{"formula": "Bi2SbGaS6", "sg": "R3m", "xc": "r2SCAN+D4", "directionally averaged hole effective mass (harmonic mean) [m_0]": 1.068}
{"formula": "InAsF6", "sg": "R-3", "xc": "rSCAN", "directionally averaged hole effective mass (harmonic mean) [m_0]": 3.628}